Formula & Symmetry & Case & Functional & Remark & Result \\
\hline
gallium nitride (GaN) & - & V$_\text{N}$-In$_\text{Ga}$ pair, charge +1 & DFT-r2SCAN & such values missed their lab check, which had only other elements & initial-state Ga 2p binding-energy shift from the perfect crystal (mean over 2 atoms 2.4 Å from the defect's centre) 1.09 eV; initial-state Ga 2p binding-energy shift from the perfect crystal (one atom 2.5 Å from the defect's centre) 1.15 eV; initial-state Ga 2p binding-energy shift from the perfect crystal (one atom 3.1 Å from the defect's centre) 0.32 eV \\
β-gallium(III) oxide & C2/m & V$_\text{Ga}$-Si$_\text{Ga}$ pair, charge -2, on the Ga site with 4 O at 1.84 to 1.87 Å & DFT-r2SCAN & such values missed their lab check, which had only other elements & initial-state Ga 2p binding-energy shift from the perfect crystal (mean over 4 atoms 2.8 Å from the defect's centre) -0.64 eV; initial-state Ga 2p binding-energy shift from the perfect crystal (mean over 3 atoms 3.3 Å from the defect's centre) -0.56 eV \\